DFT results

crystal & space group & functional & remark & magnetization M [Bohr magnetons per atom] \\
\hline
KPO2F2 & Pnma, no. 62 & DFT (r2SCAN) & - & 0.00 \\
spinel MgY2S4 & - & r2SCAN+rVV10 & - & 0.00 \\
AgSmF4 & I4_1/amd, no. 141 & DFT (r2SCAN) & 4f moments left out & 0.00 \\
InZr2Te4 & P2/m & DFT (r2SCAN) & - & 0.00 \\
CuYSi & P6_3/mmc, no. 194 & DFT (r2SCAN) & - & 0.00 \\
Fe11O12 & P-1 & hybrid DFT (HSE06) & - & 0.26 \\
Al5O3N3 & Pmm2, no. 25 & DFT (r2SCAN) & - & 0.00 \\
Y3NiGaS7 & P63 & DFT (r2SCAN) & - & 0.00 \\
CoNd3Ge2 & Pnma, no. 62 & DFT (r2SCAN) & 4f moments left out & 0.01 \\
RuKO4 & I4_1/a, no. 88 & hybrid DFT (HSE06) & - & 0.00 \\
VP4 & C2/c & DFT (r2SCAN) & - & 0.00 \\
V5S8 & C2/m, no. 12 & DFT (r2SCAN) & - & 0.00 \\